First-principles data

## BiSnSe₂I (space group Pnma, orthorhombic)
r2SCAN+rVV10 results
shear elastic modulus: 12 GPa
elastic modulus (E): 30 GPa

## Ti₃NbN₄ (space group Pm-3m, cubic)
r²SCAN results
bulk elastic modulus: 304 GPa

## layered hexagonal MgMoN₂
r²SCAN results
mass per unit volume: 6.39 g/cm³
decomposition energy ΔE_d (compound minus competing phases): -222 meV atom⁻¹
E_coh per atom: 5.30 eV/atom

## Dy₃SnSe₂ (space group P-3m1, trigonal)
r2SCAN+rVV10 results
shear elastic modulus: 40 GPa
elastic modulus (E): 102 GPa

## C49 HfSi2 (space group Cmcm), compare: mixture
RPBE against the same mixture relaxed again results
RPBE formation energy with respect to the mixture of competing phases: -4 meV atom⁻¹

## MnNi₄Zn₃(101) slab (space group I4/mmm, tetragonal)
r²SCAN results
H₂S adsorption energy ΔE_ads in the molecular state from r2SCAN: -0.45 eV

## AgMg₂InTe₄ (space group I-42m, tetragonal)
an optimally tuned hybrid with spin-orbit coupling results
calculated bandgap: 2.33 eV

## Ti2V4O9 (space group C2/c)
r2SCAN+U+rVV10 results
calculated bandgap: 0.55 eV

## Ag16Hg7Sn8VSe32 (space group P1)
r2SCAN+rVV10 results
average volume per atom: 27.3 Å^3/atom

## YPd₄Si₂(410) slab (space group Pnma, orthorhombic)
r²SCAN results
remark: on (410), next to Pd, Si and Y
E_a(N₂(g) dissociative adsorption, r2SCAN): 1.43 eV
DFT-r2SCAN reaction barrier for N₂ dissociation from the adsorbed molecular precursor: 1.84 eV
E_TS(N₂ dissociation, r²SCAN): 1.427 eV
energy of dissociatively adsorbed N₂ with adjacent fragments, using the r²SCAN functional: -0.59 eV

## Hg₃Cd₈RuSe₁₂ (space group P1, triclinic)
r2SCAN+rVV10 results
ΔE_f: -0.47 eV/atom

## CdZnGe₂As₄ (space group I-4, tetragonal)
r²SCAN results
net spin moment: 0.00 μB per atom